DFT results

## Cu2HgSnS2Te2 (space group Fmm2)
WC results
remark: doubtful: it includes the strain energy of another functional's geometry
formation energy from the elements: -0.19 eV atom⁻¹

## Zr3As4 (space group I-43d)
PET-OMat-S (machine-learned potential) results
bulk modulus K: 111 GPa

## Cd2SeTe (space group P-4m2), -0.75% uniaxial strain along [001]
Stillinger-Weber (force field) results
cell volume per atom: 30.7 Å3/atom

## Al5NP3As (space group R3m)
hybrid DFT (HSE06) results
computed electronic band gap: 0.71 eV